[TASK] HfNbS4 (P-3m1), on the lattice of HfNbSe4: average DOS within approximately ±0.4 eV of the Fermi level = 0.366 states/eV per atom